Calculated properties

Calculations on the protonolysis reaction RuF5 + (CH3)2NNH2 → Ru(CH3N(CH3)NH)F4 + HF in the gas phase with ωB97X-D3(BJ) yield an activation entropy ΔS‡ at 298 K and 1 bar for the doublet pathway from isolated reactants of -205.3 J/(mol K) and a ZPVE term in the enthalpy barrier for the doublet channel with respect to infinitely separated reactants of 0.9 kJ mol⁻¹. With a mean-field microkinetic model on rev-vdW-DF2 (worse than guessing on published processes), we obtain for the Co(acac)2–O2–NH3 thermal ALD process for Co on Co(0001) (doses: 10 Pa for 2 s then 100 Pa for 10 s then 100 Pa for 10 s, with 5 s purges, acac: acetylacetonate) (remark: this model missed its lab check; may miss an oxide, with no Hubbard U; the model has no sink for the precursor's carbon, so any that stays limits growth; saturation is unsure, as dense layers rebuild the surface; self-limited growth) a net Co GPC at 300 °C of 2.5 atoms/nm² and a net Co GPC at 400 °C of 2.7 atoms/nm². With HSE06 ΔSCF on r²SCAN+rVV10 geometries, we obtain for an F atom (bonded to Si of the surface; F-surface Si 1.64 Å) of reacted F2 (split into 2 × F (on Si)) on chlorine-terminated silicon (111) with one chlorine atom on each outermost silicon atom (coverage 0.87 per nm²) (remark: not checked against measurements; other products may be lower) a F 1s BE shift (reference: F attached to F in F2 vapor) of -5.20 eV. With r²SCAN+rVV10//rev-vdW-DF2, we obtain for the reaction of adsorbed EtCp with adsorbed O to form cyclo[C(CHCH3)CHCHCHCH]* and OH* on the Rh(100) surface (remark: not checked against measurements) a surface reaction energy ΔE, each adsorbate in its own cell of -0.55 eV. With PBEsol, we obtain for Hf segregant at the Σ11 (113)[1-10] STGB in fcc Ir (one solute atom per 0.86 nm²) (remark: only its sign in r2SCAN was checked against measurements) a Δ(2γ_int) per solute atom in the Rice-Wang model, solute at its most stable site on either fracture surface (negative = embrittling) of -0.04 eV. With DD-PBE0 on HSE06 geometries, we obtain for the Sc–F complex (Sc_Hf–F_O) in baddeleyite-type hafnia (charge -1, spin 1/2, on the O site with 3 Hf at a mean 2.08 Å, about C1 symmetry, nucleus: Hf with 7 O at 2.05 to 2.24 Å, 3.39 Å from the atom with the most spin) an atomic spin population (Voronoi partitioning) of 0.030 electrons. Calculations on a Ga atom (bonded to 4 O at 1.82 to 1.85 Å) in amorphous Ga-Zn-O with Ga:Zn = 1:5 (defect-free, quenched sample 3) with r²SCAN (remark: such values missed their lab check; a learned potential made the glass) yield a ⁷¹Ga quadrupole coupling C_Q (eQV_zz/h) of -7.5 MHz and a ηQ of 0.56. Calculations on Si–O bond cleavage in Si(OH)F2-OSiH3 (a cluster model of SiO2) by OH⁻ in aqueous solution (4 further explicit waters, etchant at 1 mol/L, associative path) with LC-ωPBE-D3(BJ)/SMD//B3LYP-D4 (remark: this method missed its lab check) yield a maximum Gibbs energy rise from the reactants or any minimum to a later transition state at 25 °C of 67.3 kJ mol⁻¹ and a log10 of the per-bond transition state theory rate in s⁻¹ at 25 °C in 1 M etchant of 1.0.